{"compound": "Mg2In3AlO8", "space_group": "R-3m", "method": "optB88-vdW", "mean electron effective mass [electron masses]": 0.27}